First-principles data

Crystal & Case & Theory & Remark & Result \\
\hline
β-Si3N4(0001) with 6.0 OH and 6.0 NH per nm², carrying the product of O-H* + Mo(MeCp)(CO)2(NO) → O-Mo(CO)2(NO)* + MeCpH & reaction Mo(CO)2(NO)* + H2 → Mo(CO)(NO)(H2)* + CO, at a gas pressure of 10 Pa, in a 1.50 nm² simulation cell & transition-state theory on HSE06-D3(BJ)//r2SCAN+rVV10 & not checked against measurements; a higher saddle may lie on the way; the precursor's own reaction is doubtful; the saddle may be that of another motion; the slab has a lower form & Arrhenius activation energy of the surface reaction starting from the adsorbed state at 250 °C 1.18 eV; base-10 logarithm of the unimolecular rate constant from the adsorbed state in s⁻¹ at 250 °C 2.8; decadic logarithm of the reverse reaction rate constant, k in s⁻¹, at 250 °C 12.3; log10 of the reaction probability at 250 °C -11.1 \\
a-HfO2 with a surface OH coverage of 6.7 per nm² & reaction O-H* + HfCl4 → O-HfCl3* + HCl at a full inhibitor layer of butylamine (bound by BuNH2 + OH* → C4H10N* + H2O; 4.2 per nm²), at a gas pressure of 10 Pa, in a 1.19 nm² simulation cell & transition-state theory on optB88-vdW//r2SCAN+rVV10 & not checked against measurements; from a constrained structure, not a true saddle; one patch of a glass that a learned potential made; the top may be a constrained point on the way into the layer; with estimated vibrations & log10(net TOF / s⁻¹) at 150 °C, without competing reactions 2.5; log10(net TOF / s⁻¹) at 250 °C, without competing reactions 1.9; log10(net TOF / s⁻¹) at 350 °C, without competing reactions 1.5 \\